First-principles data

crystal; space group; system; theory; mean outward shift of the defect site's first shell of neighbours [Å]; largest shift of a host atom [Å]
CaY2ZrP4; P2/m; neutral Y vacancy (site 2 of 2), 32-atom cell; r2SCAN; -0.032; 0.087